Computed values

HfTiO4 in C2/c
functional: derived from HSE06, and from the study of self-trapping (r2SCAN, with the carrier's self-interaction removed), with any spin-orbit correction
calculated Eg (incl. any SOC shift) − small electron polaron level depth: 3.47 eV

Ca2FeCrO5 in No. 26
functional: r2SCAN+U
D_calc: 4.00 g cm⁻³

Cs2La2AsS2 in No. 166
functional: optB86b-vdW
D_calc: 4.29 g cm⁻³
decomposition energy (negative if stable): 29 meV/atom
DOS at EF: 0.34 per eV per atom

Pd3Al in No. 221
functional: r2SCAN
atomic volume: 14.5 Å³/atom

MoPd2 in No. 10
functional: r2SCAN
D_calc: 11.42 g cm⁻³
decomposition energy (negative if stable): 55 meV/atom
cohesive energy: 4.63 eV atom⁻¹
DOS at EF: 0.74 per eV per atom

LiFeO2 in Fd-3m, (100) surface
functional: r2SCAN
surface energy σ: 0.81 J m-2

TiSn6O8 in F-43m
functional: r2SCAN
D_calc: 4.87 g cm⁻³
decomposition energy (negative if stable): 69 meV/atom
cohesive energy: 4.85 eV atom⁻¹

Ti5Fe2Ru8Sn2Si3 in C2/m, (30-2) surface, no spin
functional: r2SCAN+rVV10
surface energy σ: 2.74 J m-2

Sr2MnGe3(PO4)6 in No. 2
functional: r2SCANh
D_calc: 3.92 g cm⁻³
decomposition energy (negative if stable): 27 meV/atom

BaSrAsF in No. 2
functional: r2SCAN
enthalpy of formation: -2.39 eV atom⁻¹

K7AsS2 in Cmcm, against: water
functional: DD-RSH-CAM
calculated band gap energy Eg from DD-RSH-CAM: 2.27 eV

Pr2SeS2 in No. 122
functional: r2SCAN+rVV10
shear modulus G: 39 GPa
Young's modulus E: 100 GPa